DFT results

At the PBEsol level, Sr4CaCdN2Bi2 (#123) (2:2 superlattice) shows a cell volume per atom of 25.5 Å³/atom. According to PBEsol, LaYIr2Zn (#59) (2:2 superlattice) has a D(E) averaged from about 0.4 eV below to about 0.4 eV above E_F of 0.583 states/eV per atom. At the LDA level, Al2SbAs (Cmmm) (1 + 1 superlattice) shows a strong-absorption onset (α = 10 μm⁻¹) of 2.268 eV, a reflectance (589 nm) of 38.12 %, a n(589 nm) of 4.211, an extinction coefficient k at 589 nm of 0.256, a n(193 nm) of 0.893 and an extinction coefficient k at 193 nm of 2.368. At the HSE06+D3(BJ) level, ordered Hf0.25Ti0.25Zr0.5S0.5Se1.5 (#6) (1:1 superlattice) shows a strong-absorption onset (α = 10 μm⁻¹) of 1.833 eV, a reflectance (589 nm) of 40.24 %, a n(589 nm) of 4.251, an extinction coefficient k at 589 nm of 0.939, a n(193 nm) of 2.148 and an extinction coefficient k at 193 nm of 1.859.